First-principles data

Q: What does r2SCAN+rVV10 give for a slab model of the monoclinic HfO2 (100) surface (P21/c, free-standing, 2 cation layers) (pristine surface) (remark: not checked against measurements)?
A: The CN_eff (cation layer 1 from the surface, two-face average) is 5.2.

Q: What does r2SCAN+rVV10 give for a free-standing (001) film of 3 cation layers cut from polar orthorhombic (Pca21) ZrO2 (polar axis c, with 2 H2O taken up on each face and 1 × (H⁺ taken off on the positive face and H⁺ added on the negative face) per 27 Å² cell) (remark: not checked against measurements)?
A: The ECoN in cation layer 1 (numbered from the positive face of the polarization) is 6.8, the ECoN in cation layer 2 (numbered from the positive face of the polarization) is 6.7 and the ECoN in cation layer 3 (numbered from the positive face of the polarization) is 6.7.

Q: What does r2SCAN+rVV10 give for a free-standing (001) film of 3 cation layers cut from tetragonal (P42/nmc) Hf0.5Zr0.5O2 (indexed on a 3.6 × 3.6 × 5.2 Å cell, Hf and Zr in alternate planes, bare) (remark: not checked against measurements)?
A: The CN_eff (cation layer 1 from the surface, two-face average) is 4.5 and the CN_eff (cation layer 2 from the surface, two-face average) is 5.1.